{"compound": "Nb3Ni", "space_group": "Pm-3n", "system": "Cu substituting for Ni, 1 in 8", "method": "r²SCAN+rVV10", "substitution energy E_sub [eV]": 0.52}